First-principles data

| Formula | Symmetry | System | Theory | Result |
|---|---|---|---|---|
| BiRuO3 | R3c | +3% biaxial strain in the (0001) plane | MACE-MPA-0 (machine-learned potential) | E_strained − E_unstrained 15.13 meV atom⁻¹; average in-plane normal stress (+ tensile, − compressive) 6.383 GPa |
| Zn4Se3Te | Cm | +2% uniaxial strain along [010] | DFT (PBE) | maximum distance from Te to its first-shell neighbors 2.653 Å; mean ε_trans -0.565 % |